Calculated properties

zinc oxide in P63mc by PET-MAD-S 1.6 (machine-learned potential) (remark: without LO-TO splitting) -> highest phonon wavenumber at q = 0 (without LO–TO splitting) 559 cm⁻¹